DFT results

crystal, space group, system, method, remark, Fermi contact term for ⁶⁹Ga [MHz], Ga-69 dipolar hyperfine constant A_dip (A∥ = A_iso + 2A_dip) [MHz]
InGaZnO4, P2/m, "Sn on Ga's site next to interstitial F, Ga and Zn ordered in rows, charge +1, spin 1/2, about Cs symmetry, nucleus: Ga with 4 O at 1.81 to 1.86 Å, 1.81 Å from the atom with the most spin", PBEsol on HSE06 geometries, the isotropic part lacks core polarization, -48.3, 1.56
β-Ga2O3, -, "Cr_Ga, charge +2, spin 1/2, on the Ga site with 4 O at a mean 1.84 Å, about Cs symmetry, nucleus: Ga with 6 O at 1.91 to 2.14 Å, 3.4 Å from the atom with the most spin, mean of 2 alike", r2SCAN on HSE06 geometries, the isotropic part lacks core polarization; in a test radical the isotropic part was over 25% off the all-electron value, 10.5, 0.48
zinc-blende GaAs, -, "(V_As + V_Ga) complex, charge +1, spin 1/2, about Cs symmetry, nucleus: Ga with 4 As at 2.44 to 2.50 Å, 5.91 Å from the atom with the most spin, mean of 2 alike", PBEsol on HSE06 geometries, sensitive to the k-mesh; the isotropic part lacks core polarization, 43.2, 6.54
c-In2O3, -, "(Ga_In + V_In) complex, charge 0, spin 1/2, on the In site with 6 O at a mean 2.19 Å and the In site with 6 O at a mean 2.19 Å, about C1 symmetry, nucleus: Ga with 5 O at 1.88 to 2.12 Å, part of the defect, 3.3 Å from the atom with the most spin", PBEsol on HSE06 geometries, the isotropic part lacks core polarization, -2.93, 0.27